DFT results

r2SCAN meta-GGA predicts that Hf2WNi (P4/mmm) has a formation energy of -0.14 eV per atom.
SOGGA gives Ge2In2S5 (P-3m1) (remark: doubtful: it includes the strain energy of another functional's geometry) a formation energy of -0.39 eV per atom.
GAM gives CaAu$_{2}$In (P4/mmm) a formation energy of -0.37 eV per atom.
HSE06 hybrid DFT gives KIrTe$_{2}$ (P-3m1) a formation energy of -0.73 eV per atom.
WC predicts that Si5C3Ge2 (I-4m2) has a formation energy of 0.19 eV per atom.
DFT-LDA gives ordered Ta$_{0.5}$Nb$_{1.5}$CN (P-6m2) (remark: doubtful: it includes the strain energy of another functional's geometry) a formation energy of -1.20 eV per atom.
In the lab, Mn2B (I4/mcm) shows a formation enthalpy of -91.6 kJ/mol, or -0.316 eV/atom (tetragonal, 298 K). rSCAN gives Mn2B (I4/mcm) (remark: doubtful: it includes the strain energy of another functional's geometry) a formation energy of -0.15 eV per atom.
SG4 gives Ge4RuP4 (P1) a formation energy of -0.27 eV per atom.
r²SCAN+SOC predicts that Ti3MoAl4 (C2) (remark: doubtful: it includes the strain energy of another functional's geometry) has a formation energy of -0.32 eV per atom.
PET-MAD-S 1.6 (machine-learned potential) gives CaTlSbBr$_{2}$Cl$_{4}$ (C2) a formation energy of -1.57 eV per atom.
PET-OMAD-S (machine-learned potential) predicts that Hf$_{2}$Pd$_{3}$Pt$_{3}$ (Fmmm) has a formation energy of -1.02 eV per atom.
r2SCAN meta-GGA gives Ta$_{2}$AlSn$_{3}$ (Fmm2) a formation energy of 0.09 eV per atom.
SG4 gives TiMoC (R-3m) a formation energy of -0.48 eV per atom.
r²SCAN+rVV10 predicts that Heusler VNi$_{2}$Al has a formation energy of -0.40 eV per atom.
r2SCAN meta-GGA predicts that NaAuTe (F-43m) has a formation energy of -0.47 eV per atom.
DFT (PBEsol) predicts that YOs$_{2}$P$_{2}$ (I4/mmm) has a formation energy of -0.83 eV per atom.